DFT results

We ran HSE06 on B3 zinc oxide (-2.4% uniaxial strain along [110], other dimensions held) and found that its calculated band gap is 2.39 eV. Experiment gives unstrained ZnO (zinc blende, F-43m) a band gap of 3.27 eV.